Task: estimate the DFT-LDA result for CaMg2AsN (C2/m) (remark: doubtful: the cell and its end members may not have kept one structure).
Answer: energy relative to the composition-weighted average of CaMg2N2 and CaMg2As2 in their P-3m1 forms 163.6 meV per atom